Compound; Space group; Case; Functional; Remark; Result
Nb4SnC2P; P-6m2; -; DFT-r2SCAN; -; "a-axis length 3.282 Å; c-axis lattice parameter 12.69 Å; calculated density 7.648 g cm⁻³; average distance from each atom to its closest neighbor 2.350 Å; minimum interatomic distance 2.188 Å"
zincblende InAs; -; Ca_In defect, sublattice concentration 1/16; DFT-r2SCAN; -; "a-axis length 6.139 Å; mean distance between the dopant and its 4 nearest neighbours 2.817 Å; relative change in mean atomic volume 1.506 %"
Na4GeO4; P-1; H substituting for O (site 2 of 4), 1 in 16; DFT-r2SCAN; -; "a-axis length 5.712 Å; lattice parameter b 5.718 Å; c-axis lattice parameter 8.634 Å; avg. dopant–NN distance 1.651 Å; relative change in mean atomic volume 2.166 %"
ZnC2O4; P21/c; -; r2SCAN+D3(BJ); -; "a-axis length 5.338 Å; lattice parameter b 5.042 Å; c-axis lattice parameter 6.096 Å"
MoTlOI4; P1; -; r2SCAN+rVV10; not the ground state; "a-axis length 4.014 Å; lattice parameter b 7.414 Å; c-axis lattice parameter 8.187 Å"
Ta2MoGe2Si4; C2; -; DFT-r2SCAN; -; "a-axis length 4.767 Å; lattice parameter b 8.358 Å; c-axis lattice parameter 6.596 Å"
geikielite (MgTiO3); R-3; Pd substituting for Ti, 1 in 8; DFT-HSE06; -; "a-axis length 5.049 Å; c-axis lattice parameter 13.88 Å; mean distance between the dopant and its 6 nearest neighbours 1.993 Å; relative change in mean atomic volume 0.288 %"
Pb7S4Se3; P1; As substituting for Se (site 2 of 3), 1 in 6; DFT-r2SCAN; -; "a-axis length 4.263 Å; lattice parameter b 4.263 Å; c-axis lattice parameter 21.53 Å; mean distance between the dopant and its 6 nearest neighbours 3.019 Å; relative change in mean atomic volume -0.573 %"